Simulation summary

formula, system, theory, remark, r_min(Cd–Ti) measured from the solute [angstrom], "atomic magnetic moment of the Cd solute, Hirshfeld partitioning [μ_B]", Voronoi volume of the Cd solute [Å³]
Cd impurity at the (10-12) symmetric tilt boundary with [1-210] tilt axis in hexagonal close-packed Ti, "most stable site, one solute atom per 0.81 nm²", r2SCAN meta-GGA, the host has moments that may be an artifact, 2.85, 0.00, 18.1